DFT results

Crystal & Space group & System & Functional & Result \\
\hline
BiSbSeTe2 & R3m & sheet, 3 layers & PBE+D3(BJ) & mean nearest-neighbor separation 3.010 Å; thickness excluding van der Waals radii 26.87 Å; average layer spacing d$_{avg}$ 9.864 Å \\
In5As3Sb2 & I-4m2 & (100) surface, 6.7 Å film & PBEsol & mean nearest-neighbor separation 2.695 Å; geometric slab thickness excluding atomic radii 5.178 Å; min. internuclear distance 2.634 Å \\
(010) HfTiVN$_3$ surface & Imm2 & slab thickness = 8.7 Å & PBE & mean nearest-neighbor separation 2.091 Å; geometric slab thickness excluding atomic radii 6.738 Å; min. internuclear distance 2.046 Å \\
Na2CoGaO4 & C2/m & (010) surface, 7.3 Å film & PBEsol & mean nearest-neighbor separation 1.991 Å; geometric slab thickness excluding atomic radii 6.439 Å; min. internuclear distance 1.818 Å \\
WSeS & C2/m & sheet, 1 layer & r2SCAN+D3(BJ) & mean nearest-neighbor separation 2.443 Å; thickness excluding van der Waals radii 3.430 Å; unit-cell edge length a 3.234 Å; unit-cell edge length b 5.590 Å \\
NiAl2 & Immm & (001) surface, 8.0 Å film & PBE & mean nearest-neighbor separation 2.570 Å; geometric slab thickness excluding atomic radii 6.725 Å; min. internuclear distance 2.555 Å \\
(100) K$_5$Ba$_2$Sb$_3$ surface & I4/mmm & slab thickness = 5.8 Å & PBEsol & mean nearest-neighbor separation 3.431 Å; geometric slab thickness excluding atomic radii 8.997 Å; min. internuclear distance 3.368 Å \\
(010) PZT 50/50 surface & Amm2 & slab thickness = 8.0 Å & PBE & mean nearest-neighbor separation 2.022 Å; geometric slab thickness excluding atomic radii 7.885 Å; min. internuclear distance 1.755 Å \\
(10$\bar{1}$0) wurtzite cadmium telluride surface & P6$_3$mc & slab thickness = 11.9 Å & PBEsol & mean nearest-neighbor separation 2.772 Å; geometric slab thickness excluding atomic radii 9.822 Å; min. internuclear distance 2.707 Å \\
WTiN2 & P-3m1 & (10-10) surface, 7.4 Å film & PBE & mean nearest-neighbor separation 2.086 Å; geometric slab thickness excluding atomic radii 6.186 Å; min. internuclear distance 2.008 Å \\
PdCd3 & Pm-3m & (111) surface, 7.2 Å film & PBEsol & mean nearest-neighbor separation 2.853 Å; geometric slab thickness excluding atomic radii 5.098 Å; min. internuclear distance 2.763 Å \\
Y$_3$Ag$_2$ & - & slab model of the (100) surface, thickness of about 8 Å, with substitution of the outermost Ag by Au & PBE & mean nearest-neighbor separation 2.977 Å; thickness excluding van der Waals radii 6.432 Å; substituent–host nearest-neighbor distance in the film 2.973 Å \\